Simulation summary

We ran DFT-PBEsol on Pb3ZrTi2O9 (space group Pmm2) (-0.75% uniaxial strain along [100]) (remark: doubtful) and found that its conduction-band effective mass is 1.08 m_e.
When tetragonal lanthanum tantalate (space group P-4m2) (pressure: 4.5 GPa) is calculated with DFT-PBE, the conduction-band effective mass is 0.83 m_e.